DFT results

## gallium zinc oxide (amorphous, 1 Ga per 1 Zn), Ga atom (bonded to 4 O; to 5 O without the defect; 3.09 Å from the defect) at an O vacancy holding one H (charge +1; as H on metal; the missing O was bonded to 1 Ga and 3 Zn; nearest metals Ga at 1.9 Å, Zn at 2.1 Å, Zn at 2.7 Å, Ga at 2.8 Å and Zn at 3.1 Å)
HSE06 on r²SCAN geometries results
remark: such values missed their lab check; a learned potential made the glass
quadrupole coupling C_Q of ⁷¹Ga: 25.8 MHz

## Ge, substitutional platinum impurity, at the measured lattice, charge +1, spin 1/2, about C3v symmetry, nucleus: Ge with 4 Ge at 2.45 Å, 8.05 Å from the atom with the most spin, mean of 3 alike
DFT-HSE06 results
remark: sensitive to the k-mesh
net spin on the atom (in its Voronoi cell): 0.007 electrons
net s spin on the atom (in its PAW sphere): 0.002 electrons
net p spin on the atom (in its PAW sphere): 0.002 electrons